DFT results

formula, system, method, remark, Fermi contact hyperfine parameter a of ¹¹⁵In [MHz], anisotropic ¹¹⁵In hyperfine interaction constant b (A∥ = a + 2b) [MHz]
c-indium(III) oxide, "ruthenium-for-indium substitution (Ru(In)), charge +1, spin 1, on the In site with 6 O at a mean 2.18 Å, about Ci symmetry, nucleus: In with 6 O at 2.12 to 2.29 Å, 3.34 Å from the atom with the most spin, mean of 2 alike", HSE, the isotropic part lacks core polarization, 71.2, 3.08